Computed values

DFT-PBEsol predicts that a (110)-oriented tetragonal Pt5Al surface in P4/mmm (d_slab = 9.8 Å) has an electron work function of 5.4 eV.
DFT-r2SCAN predicts that a (100)-oriented tetragonal MnCo3 surface in I4/mmm (d_slab = 5.2 Å) has an electron work function of 4.4 eV.
DFT-HSE06 gives I substituting for Se in a sheet of PtSSe (1 in 12) (remark: doubtful: a missing or small moment may come from starting with too little spin, or none) an electron work function of 5.0 eV.
DFT-HSE06 gives a slab model of the (100) surface of Hf2Co2In (slab thickness of about 7 Å, indexed in the ordered cell, Co atoms nearest the surface replaced with Ir) an electron work function of 3.8 eV.
HISS gives a (10-10)-oriented trigonal Rh2Al3 surface in P-3m1 (d_slab = 10.8 Å) an electron work function of 4.4 eV.
DFT-HSE06 predicts that a (100)-oriented tetragonal Ba2LaRh surface in P4/nmm (d_slab = 6.1 Å) has an electron work function of 2.4 eV.
DFT-r2SCAN predicts that the (101) surface of Zr2TiGa2 in P4/mbm (11.6 Å film) has an electron work function of 3.6 eV.
DFT-r2SCAN predicts that a (11-20)-oriented hexagonal Hf4InGaN2 surface in P-6m2 (d_slab = 4.8 Å) has an electron work function of 3.6 eV.
DFT-r2SCAN predicts that a (001)-oriented orthorhombic Hf2TaNbGe2 surface in Immm (d_slab = 7.3 Å) has an electron work function of 3.2 eV.
HSEsol predicts that a (001)-oriented tetragonal Hf4NbN4 surface in I4/m (d_slab = 6.8 Å) has an electron work function of 3.0 eV.
DFT-PBEsol predicts that a (10-11) film of Cr8Ru5 (about 8 Å thick, with Fe for the outermost Cr) has an electron work function of 4.6 eV.
r2SCAN+SOC predicts that a (100)-oriented tetragonal BaRh2Zn2 surface in I4/mmm (d_slab = 9.0 Å) has an electron work function of 3.6 eV.